a-InGaZnO4 (low density, 4.75 g/cc), O atom (bonded to 1 In, 1 Ga and 1 Zn; 2.86 Å from the defect) at interstitial H (charge -1; as H on metal; nearest metals Ga at 1.6 Å, In at 2.2 Å, Zn at 3.5 Å, Zn at 3.8 Å and In at 4.0 Å) by r2SCAN (remark: such values missed their lab check; a learned potential made the glass; usually not the lowest form at this charge) -> quadrupole coupling C_Q of ¹⁷O 4.99 MHz, field-gradient asymmetry η 0.17